Computed values

| Compound | System | Functional | Remark | ¹¹⁵In quadrupolar coupling constant C_Q [MHz] |
|---|---|---|---|---|
| In2O3 (amorphous) | In atom (bonded to 5 O at 2.03 to 2.20 Å), defect-free, quenched sample 7 | LAK on r2SCAN geometries | such values missed their lab check, which had only other elements; a learned potential made the glass | 258 |
| a-In-Ga-O (cation ratio In:Ga = 2:1) | In atom (bonded to 5 O at 2.05 to 2.49 Å), defect-free, quenched sample 6 | r2SCAN with semicore states | such values missed their lab check, which had only other elements; a learned potential made the glass | 183 |